Calculated properties

SrZn2CO (P3m1) by GGA-PBE → D(E) averaged from about 0.2 eV below to about 0.2 eV above EF 0.122 states/eV per atom
BeSnAs2 (R3m) by PET-MAD-S 1.6 (machine-learned potential) (remark: without LO-TO splitting) → maximum zone-center phonon frequency (no LO-TO splitting) 457 cm-1
L12 Ni3Pt (Pm-3m) by GGA-PBE → net spin moment 0.62 μ_B/atom; vs measured: saturation moment per atom = 0.415 μB (Cu3Au type, 0 K, ordered state)
Ta2NbMoC4 (Cm) by optB88-vdW (remark: doubtful: it includes the strain energy of another functional's geometry) → heat of formation -0.51 eV/atom
ZrNb2MoN4 (Cm) by PET-OMat-S (machine-learned potential) → GH 155.9 GPa, Hill-averaged Young's modulus 393.6 GPa, νH 0.262, vL (polycrystal) 7.798 km s⁻¹, transverse sound velocity vt of the polycrystalline aggregate 4.426 km s⁻¹, Debye temperature from elastic constants 655.0 K
SrEu3O4 (Pm-3m) by HSE → net spin moment 2.62 μ_B/atom
Ti3Fe5 (Im-3m) by GGA-PBEsol → D(E) averaged from about 0.2 eV below to about 0.2 eV above EF 0.651 states/eV per atom, spin polarization around the Fermi energy 40.38 %, highest spin magnetic moment among all atomic sites 2.396 μ_B
hcp Cd (P63/mmc) by GGA-PBEsol → D(E) averaged from about 0.2 eV below to about 0.2 eV above EF 0.261 states/eV per atom, average Fermi velocity 12.87 10⁵ m/s